Computed values

| formula | space group | system | theory | result |
|---|---|---|---|---|
| Rb₂SnO₂ | #19 | (100)-oriented surface, film thickness 11.8 Å | PBE | mean distance to the nearest neighbour 2.375 Å; distance between the film's outermost nuclei 9.392 Å; shortest distance between two atoms 2.021 Å |
| CrNbO4 | I-4m2 | (100) surface, 3.9 Å film | PBEsol | mean distance to the nearest neighbour 1.875 Å; distance between the film's outermost nuclei 2.798 Å; shortest distance between two atoms 1.803 Å |
| fluorite-type cobalt disilicide | - | (111)-oriented surface, film thickness 12.3 Å | PBEsol | mean distance to the nearest neighbour 2.280 Å; distance between the film's outermost nuclei 10.48 Å; shortest distance between two atoms 2.266 Å |
| ceria (CeO2) | Fm-3m | (111) surface, 12.5 Å film | PBEsol | mean distance to the nearest neighbour 2.315 Å; distance between the film's outermost nuclei 10.82 Å; shortest distance between two atoms 2.302 Å |
| ordered PbSe₀.₅Te₀.₅ | #12 | (100)-oriented surface, film thickness 7.2 Å | PBEsol | mean distance to the nearest neighbour 2.936 Å; distance between the film's outermost nuclei 6.199 Å; shortest distance between two atoms 2.882 Å |
| ordered Hf₀.₅Zr₀.₅Si₂ | #38 | (010)-oriented surface, film thickness 3.7 Å | PBE | mean distance to the nearest neighbour 2.465 Å; distance between the film's outermost nuclei 4.724 Å; shortest distance between two atoms 2.348 Å |
| Cs₂ScInF₆ | #225 | (110)-oriented surface, film thickness 6.7 Å | PBE | mean distance to the nearest neighbour 2.256 Å; distance between the film's outermost nuclei 5.028 Å; shortest distance between two atoms 1.968 Å |
| PtP₂SnSe₆ | #5 | 2D form, layer number N = 1 | rev-vdW-DF2 | mean distance to the nearest neighbour 2.301 Å; height between the outermost atoms 3.958 Å; lattice constant a 6.619 Å; lattice constant b 11.62 Å |
| wurtzite indium antimonide | - | (11-20)-oriented surface, film thickness 7.0 Å | PBE | mean distance to the nearest neighbour 2.858 Å; distance between the film's outermost nuclei 5.194 Å; shortest distance between two atoms 2.839 Å |
| TiZrC2 | P4/mmm | (110) surface, 6.8 Å film | PBE | mean distance to the nearest neighbour 2.203 Å; distance between the film's outermost nuclei 4.596 Å; shortest distance between two atoms 2.100 Å |
| In₂AlAs₃ | #156 | (11-20)-oriented surface, film thickness 4.2 Å | PBEsol | mean distance to the nearest neighbour 2.501 Å; distance between the film's outermost nuclei 2.816 Å; shortest distance between two atoms 2.405 Å |
| TiWO5 | Pmn21 | (100) surface, 5.7 Å film | PBE | mean distance to the nearest neighbour 1.782 Å; distance between the film's outermost nuclei 5.823 Å; shortest distance between two atoms 1.695 Å |
| GeTe | Ibam | sheet, 1 layer | rev-vdW-DF2 | mean distance to the nearest neighbour 2.767 Å; height between the outermost atoms 3.517 Å; lattice constant a 4.010 Å; lattice constant b 10.42 Å |
| SnZnSe2 | R3m | sheet, 2 layers | PBE+D3(BJ) | mean distance to the nearest neighbour 2.566 Å; height between the outermost atoms 12.76 Å; mean spacing of the layers 7.876 Å |
| CaSi2 | - | (11-20) film, about 12 Å thick, with Ba for the outermost Ca | PBEsol | mean distance to the nearest neighbour 2.594 Å; height between the outermost atoms 10.62 Å; distance from a replaced site to the nearest atom of the rest of the film 3.266 Å |
| D024 HfPd3 | P63/mmc | (0001) surface, 7.0 Å film | PBE | mean distance to the nearest neighbour 2.753 Å; distance between the film's outermost nuclei 4.619 Å; shortest distance between two atoms 2.711 Å |